First-principles data

compound & symmetry & method & mean electron mass [electron masses] \\
\hline
Sc2GaAlO6 & R3 & PBEsol & 0.70 \\
GeHfO₈Sn₂ & Pmmm & PBE & 0.24 \\
AlGaIn₂O₆ & Cm & PBEsol & 0.25 \\
O₆PbSc₂Sn & R3 & LDA & 0.75 \\